Calculated properties

Calculations on diffusion of Si along the Mo(110)–TaN(0001) coincidence boundary, with Ta-terminated WC-type TaN (commensurate 15:14 interface supercell, rotated 0.4°, TaN strained 1.4%/-0.7%) with RPBE (remark: the same calculation in r2SCAN missed its lab check; an idealized interface) yield an energy penalty for substitutional occupancy by Si relative to its most stable state there of 0.00 eV, an energy of the Si–vacancy complex on Mo sites above the most stable Si configuration there of 2.48 eV and an energy of the Si interstitial/interstitialcy relative to the lowest-energy Si configuration there of 2.77 eV.
Calculations on Si diffusion along the (21-31) twin boundary in hcp Ru with RPBE (remark: the same calculation in r2SCAN missed its lab check) yield an energy penalty for substitutional occupancy by Si relative to its most stable state there of 0.00 eV, an energy of the Si–vacancy complex on Ru sites above the most stable Si configuration there of 1.32 eV and an energy of the Si interstitial/interstitialcy relative to the lowest-energy Si configuration there of 0.34 eV.
With RPBE, we obtain for Si diffusion along the fcc Ir Σ3[1$\bar{1}$0](111) STGB (remark: the same calculation in r2SCAN missed its lab check) an energy penalty for substitutional occupancy by Si relative to its most stable state there of 0.00 eV and an energy of the Si–vacancy complex on Ir sites above the most stable Si configuration there of 1.12 eV.
Calculations on Si diffusion along the Σ3 (112)[1-10] symmetric tilt grain boundary in bcc W with RPBE (remark: the same calculation in r2SCAN missed its lab check) yield an energy penalty for substitutional occupancy by Si relative to its most stable state there of 0.00 eV and an energy of the Si–vacancy complex on W sites above the most stable Si configuration there of 2.48 eV.
Calculations on Si diffusion in bulk Cu with PBEsol (remark: the same calculation in r2SCAN missed its lab check) yield an energy penalty for substitutional occupancy by Si relative to its most stable state there of 0.00 eV and an energy of the Si–vacancy complex on Cu sites above the most stable Si configuration there of 1.14 eV.
With r²SCAN, we obtain for Si diffusion along the Σ3 (112)[1-10] symmetric tilt grain boundary in fcc Rh (remark: this method missed its lab check) an energy penalty for substitutional occupancy by Si relative to its most stable state there of 0.00 eV, an energy of the Si–vacancy complex on Rh sites above the most stable Si configuration there of 1.28 eV and an energy of the Si interstitial/interstitialcy relative to the lowest-energy Si configuration there of 0.37 eV.